Al1 B1 Li2 Mg1 Te5 (space group #20) by B3LYP => net moment 0.00 μB per atom
KNaTlBi (space group P4/nmm) by DFT-r2SCAN => energy of formation -0.41 eV per atom